First-principles data

Calculations on interstitial H near the interface of SiO2 on the polar faces of Al0.25Ga0.75N (2.4 Å into the amorphous SiO2 from interface 1, the metal face, (0001), of Al0.25Ga0.75N against SiO2, bonded to 1 O at charge +1, bonded to 1 Al + 1 Si at charge -1) with r2SCAN (remark: one site in one model; its depth differs with its charge; the same calculation in HSE06 missed its lab check) yield a thermodynamic charge-state transition energy (+1/-1) from the valence band top of Al0.25Ga0.75N of 2.19 eV.